Computed values

DFT-r2SCAN run on In5 Ir2 Ti4 [No. 10], Mössbauer hyperfine parameters of 193Ir finished: Ir quadrupole splitting = 3.72 mm/s, electric field gradient V_zz at Ir = 22.0 ×10²¹ V/m², EFG asymmetry (Ir) = 0.78
r2SCAN + SOC run on Ce1 K2 Mn1 O4 [No. 10] finished: orbital moment of Mn with magnetisation in the [1 0 −0.22] direction = 0.001 μB, Mn orbital moment for magnetization along the b axis = 0.003 μB
r2SCAN+U run on Au2 Co1 In1 O6 [No. 15] finished: size of the Au NMR quadrupolar coupling C_Q = 129 MHz, position of the highest-frequency peak in the gold NQR spectrum = 67.3 MHz
DFT-r2SCAN run on K3NpO4(OH)2·2H2O [No. 14], absolute temperature 300 K finished: median mean free path of heat-carrying phonons = 8.9 nm